First-principles data

Q: What does DFT-PBE give for a 2D form of ordered Hf<sub>0.5</sub>Zr<sub>0.5</sub>PtSe<sub>4</sub>?
A: The electron affinity is 4.62 eV.

Task: estimate the HSEsol result for a neutral In-on-Sc antisite in ScInN2 (Pmn21) (32-atom cell).
Answer: calculated widest gap near the Fermi level 2.272 eV and calculated gap between filled and empty levels 2.272 eV

Task: estimate the DFT-PBE result for ordered Ti<sub>3</sub>Mo<sub>0.5</sub>W<sub>0.5</sub>CN (C2, #5).
Answer: volume 12.9 Å³ per atom

Task: estimate the PBE0@PBE result for a sheet of MoSSe (P-3m1) (2 layers) (remark: doubtful).
Answer: electron affinity 4.37 eV

Task: estimate the r²SCAN+D3(BJ) result for a neutral Se-on-W antisite in TaWSSe3 (P3m1) (24-atom cell).
Answer: mean outward shift of the defect site's first shell of neighbours 0.109 Å and largest shift of a host atom 0.178 Å

Task: estimate the DFT-PBEsol result for a substitutional S impurity at the N site (SN) in TaNbN (P4/nmm, #129) (1 in 8).
Answer: substitution energy 2.21 eV

Task: estimate the DFT-PBEsol result for Ba<sub>2</sub>N(11-20) surface (R-3m, #166) (9.8 Å film).
Answer: density of states within about 0.2 eV of the Fermi level 0.448 states/eV per atom

Task: estimate the DFT (LDA) result for Cr2Se2Te (R3m).
Answer: largest spin moment on one atom 3.036 μB